Calculations on Ba$_2$BiF$_2$ in I4/mmm with r2SCAN meta-GGA yield a density of 6.15 g/cm³, an energy above competing phases of 12 meV/atom, a cohesive energy of 4.56 eV/atom and a states at Fermi level of 0.19 per eV per atom. With r2SCAN+rVV10, we obtain for Ba$_2$CdSb$_2$ in Cmc2$_1$ a density of 5.54 g/cm³, an energy above competing phases of -18 meV/atom and a cohesive energy of 3.34 eV/atom. Calculations on Ba$_7$SrTi$_8$O$_{24}$ in I4mm with r2SCAN meta-GGA yield a density of 5.87 g/cm³, an energy above competing phases of 4 meV/atom and a cohesive energy of 6.45 eV/atom. Measurements on MgTe (P63mc) find a density of 3.85 g/cm³ (wurtzite). Measurements on MgTe (phase not stated) find a cohesive energy of 2.86 eV per atom (heats of formation). With r2SCAN+rVV10, we obtain for wurtzite magnesium telluride a density of 3.77 g/cm³, an energy above competing phases of -493 meV/atom and a cohesive energy of 3.19 eV/atom. As measured, FeTi2S4 (C2/m) has a density of 3.95 g/cm³ (heideite). With r2SCAN meta-GGA, we obtain for Cr3S4-type FeTi$_2$S$_4$ a density of 3.92 g/cm³, an energy above competing phases of 4 meV/atom, a cohesive energy of 5.01 eV/atom and a states at Fermi level of 0.32 per eV per atom. With r2SCAN+rVV10, we obtain for Na4OBr2 in I4/mmm a density of 3.04 g/cm³, an energy above competing phases of 3 meV/atom and a cohesive energy of 3.11 eV/atom. Calculations on Ti$_{24}$Ge$_8$C$_{16}$O in P$\bar{6}$m2 (no spin) with r2SCAN meta-GGA yield a density of 5.41 g/cm³, a cohesive energy of 6.43 eV/atom and a states at Fermi level of 0.353 per eV per atom. Calculations on ScRuB$_2$ in Pnma with r2SCAN meta-GGA yield a density of 6.22 g/cm³, an energy above competing phases of 22 meV/atom, a cohesive energy of 6.44 eV/atom and a states at Fermi level of 0.50 per eV per atom. With r2SCAN+rVV10, we obtain for KPtIn$_3$ in Pnma a density of 7.66 g/cm³, an energy above competing phases of 35 meV/atom, a cohesive energy of 3.40 eV/atom and a states at Fermi level of 0.35 per eV per atom. Calculations on MnFeGa$_2$ in P4/mmm with r2SCAN meta-GGA yield a density of 7.74 g/cm³, an energy above competing phases of -2 meV/atom, a cohesive energy of 3.58 eV/atom and a states at Fermi level of 0.44 per eV per atom. Experimentally, Na3PO4 (P-421c) has a cohesive energy of 3550.7 kJ/mol (enthalpy of atomisation at 298 K). Calculations on trisodium phosphate in Pmn2$_1$ with r2SCAN meta-GGA yield a density of 2.53 g/cm³, an energy above competing phases of 14 meV/atom and a cohesive energy of 4.60 eV/atom. With r2SCAN meta-GGA, we obtain for CoIn$_8$ in P$\bar{6}$2m a density of 7.69 g/cm³, a cohesive energy of 2.62 eV/atom and a states at Fermi level of 0.39 per eV per atom. Calculations on lithium zinc germanate in Pc with r2SCAN+rVV10 yield a density of 4.20 g/cm³, an energy above competing phases of -21 meV/atom and a cohesive energy of 4.62 eV/atom. Calculations on TlAsO2 in Cc with r2SCAN+rVV10 yield a density of 7.05 g/cm³, an energy above competing phases of -11 meV/atom and a cohesive energy of 3.95 eV/atom. With r2SCAN meta-GGA, we obtain for Dy$_3$Hg$_5$In in P6$_3$/mcm a density of 12.40 g/cm³, an energy above competing phases of 4 meV/atom and a states at Fermi level of 0.48 per eV per atom. With r2SCAN+rVV10, we obtain for ordered In$_{0.5}$Al$_{0.5}$N in Pmc2$_1$ a density of 5.56 g/cm³, an energy above competing phases of 36 meV/atom and a cohesive energy of 4.87 eV/atom. Calculations on CaMnSnO$_4$ in Imma with r2SCAN+U yield a density of 4.81 g/cm³ and an energy above competing phases of 52 meV/atom. With r2SCAN meta-GGA, we obtain for Y$_3$MgCu$_4$ in R$\bar{3}$m a density of 5.79 g/cm³, an energy above competing phases of 52 meV/atom, a cohesive energy of 3.89 eV/atom and a states at Fermi level of 0.61 per eV per atom. When NbSi2 (P6222) is measured, the density is 5.7 g/cm³ (X-ray). Calculations on hexagonal niobium disilicide with OFR2 yield a density of 5.69 g/cm³ and a states at Fermi level of 0.36 per eV per atom. Calculations on La6MgSi2 in P-62m with r2SCAN meta-GGA yield a density of 5.46 g/cm³, an energy above competing phases of 64 meV/atom, a cohesive energy of 4.22 eV/atom and a states at Fermi level of 0.68 per eV per atom. With DFT (PBEsol), we obtain for La$_8$V$_7$WO$_{32}$ in P1 a density of 5.47 g/cm³ and an energy above competing phases of 36 meV/atom. With r2SCAN meta-GGA, we obtain for MnPdTe$_4$ in C2/m a density of 7.10 g/cm³, an energy above competing phases of 25 meV/atom, a cohesive energy of 3.08 eV/atom and a states at Fermi level of 0.40 per eV per atom. With r2SCAN+rVV10, we obtain for SrCaTiNbO$_6$ in F$\bar{4}$3m a density of 4.95 g/cm³, an energy above competing phases of 50 meV/atom, a cohesive energy of 6.60 eV/atom and a states at Fermi level of 0.21 per eV per atom. With r2SCAN meta-GGA, we obtain for CaPd$_4$Au$_3$ in Pmma a density of 12.87 g/cm³, an energy above competing phases of 29 meV/atom, a cohesive energy of 3.95 eV/atom and a states at Fermi level of 0.25 per eV per atom. With r2SCAN meta-GGA, we obtain for LiCa$_2$Pd$_3$ in R$\bar{3}$m a density of 6.04 g/cm³, an energy above competing phases of -10 meV/atom, a cohesive energy of 3.65 eV/atom and a states at Fermi level of 0.38 per eV per atom. With r2SCAN+U, we obtain for Ba$_{16}$Mn$_7$TiO$_{32}$ in C2/m a density of 6.33 g/cm³ and an energy above competing phases of 22 meV/atom. With r2SCAN+rVV10, we obtain for RbTmBr$_4$ in C2/c a density of 4.40 g/cm³. With r2SCAN+U, we obtain for YbVO$_3$ in P$\bar{1}$ a density of 8.25 g/cm³, an energy above competing phases of -44 meV/atom and a states at Fermi level of 0.62 per eV per atom. Experimentally, Rb2SnTe5 (tetragonal) has a density of 5.31 g/cm³ (X-ray density). Calculations on Rb$_2$SnTe$_5$ in I4/mcm with r2SCAN+rVV10 yield a density of 5.28 g/cm³, an energy above competing phases of -25 meV/atom and a cohesive energy of 2.87 eV/atom. Calculations on Ag$_3$Hg$_2$In$_3$Te$_8$ in P$\bar{4}$ with r2SCAN+rVV10 yield a density of 6.41 g/cm³, an energy above competing phases of 22 meV/atom and a cohesive energy of 2.70 eV/atom. With r2SCAN+rVV10, we obtain for Cs2WO4 in C2/m a density of 5.43 g/cm³, an energy above competing phases of -114 meV/atom and a cohesive energy of 5.45 eV/atom. Calculations on Tc$_2$Co$_3$Al in Cmmm with r2SCAN meta-GGA yield a density of 8.77 g/cm³, an energy above competing phases of 130 meV/atom, a cohesive energy of 5.13 eV/atom and a states at Fermi level of 0.40 per eV per atom.